| Crystal | Case | Method | Remark | C_Q (e²qQ/h) of ¹⁷O [MHz] |
|---|---|---|---|---|
| amorphous InGaZnO4 (cooled at 270 K/ps) | O atom (bonded to 3 In and 1 Ga at 1.84 to 2.31 Å), defect-free, quenched sample 4 | r2SCAN with semicore states | such values missed their lab check; a learned potential made the glass | 3.16 |